Simulation summary

Within transition-state theory on rev-vdW-DF2//r2SCAN+rVV10 (no better than guessing on published processes), the initial uptake of tetrakis(tert-butoxo)hafnium after the inhibitor butylphosphonic acid (100 Pa; a layer with a one-molecule gap in each cell wherever it stays) on Cu(111) (clean) vs. a-HfO2 (6.7 OH nm⁻²) (precursor pressure of 10 Pa) (remark: this method missed its lab check on sticking probabilities; first steps on ideal surfaces, not a film's selectivity; one patch of a glass that a learned potential made; the limits are for a further step that takes 1 s or no time; this approach missed its lab check on selectivity; uptake on Cu(111) is rough; uptake on HfO2 is rough) is found to have a log10 uptake-rate ratio, Cu(111) over HfO2, at 150 °C (lower bound) of -33.4, a log10 uptake-rate ratio, Cu(111) over HfO2, at 250 °C (lower bound) of -27.1, a log10 uptake-rate ratio, Cu(111) over HfO2, at 350 °C (lower bound) of -23.3, an upper limit of log10 of the uptake rate on Cu(111) over that on HfO2 at 150 °C of -29.4, an upper limit of log10 of the uptake rate on Cu(111) over that on HfO2 at 250 °C of -23.6 and an upper limit of log10 of the uptake rate on Cu(111) over that on HfO2 at 350 °C of -20.2.